DFT results

Ba3TaTi2O9 (P4/mmm), -4.5% uniaxial strain along [100], other dimensions held
functional: revPBE
remark: doubtful
density of states within about 0.4 eV of the Fermi energy: 0.186 states/eV per atom